DFT results

Ba4Zn3In in Pmm2 | r²SCAN | cell volume per atom 37 Å³ per atom
MoNi2Rh in Pmm2, orthorhombic | r²SCAN | 4d-projected local density of states at the Fermi level per eV per molybdenum atom 0.77 | 3d-projected local density of states at the Fermi level per eV per nickel atom 0.59 | 4d-projected local density of states at the Fermi level per eV per rhodium atom 0.51
TlPuGeS3 in P21/m | r²SCAN+rVV10 | number of electrons in occupied 4s states per Ge atom 1.6 | barycentre of the filled part of the Ge 4s band referenced to the valence band edge E_v -7.63 eV | number of electrons in occupied 4p states per Ge atom 2.1 | number of electrons in occupied 3p states per S atom 4.5 | barycentre of the filled part of the S 3p band referenced to the valence band edge E_v -3.15 eV
LaY2Mg3Pt3 in Amm2, orthorhombic | r²SCAN | interband contribution to ε_2 at 3 eV 7.9 | interband contribution to ε_2 at 5 eV 6.0
CaPuO4 in R-3m | r²SCAN+U | average atomic basin volume of calcium from Bader analysis 11.3 Å^3 | average atomic basin volume of plutonium from Bader analysis 13.3 Å^3 | average atomic basin volume of oxygen from Bader analysis 12.7 Å^3
La3Co3Ga in Cmcm, orthorhombic | r²SCAN | computed energy band gap 0.0 eV
CaTe2 in Pa-3, cubic | r²SCAN+rVV10 | electron effective mass m* 2.10 m_0
C3H8MgN2O6 in P212121, orthorhombic | r²SCAN+rVV10 | hole effective mass along the c axis 6.0 m_0 | hole effective mass along the a axis 16 m_0 | hole effective mass along b 18 m_0
SrCo2Ga2 in Fddd, orthorhombic | r²SCAN | electronic density of states at the Fermi level N(E_F) 0.24 per eV per atom
BaBiPuO6 in P-31c, trigonal | r²SCAN | separation of the two highest valence bands in the VBM spin channel 0.00 eV
CsTlGeI4 in I4mm, tetragonal | r²SCAN+rVV10 | first-neighbor distance r(Ge–I) 2.81 Å | first-neighbor distance r(Tl–I) 3.37 Å | first-neighbor distance r(Cs–I) 3.64 Å
LaTaN3 in Cm, monoclinic | r²SCAN | shortest N–N bond length 1.47 Å | first-neighbor distance r(Ta–N) 1.86 Å | first-neighbor distance r(La–N) 2.41 Å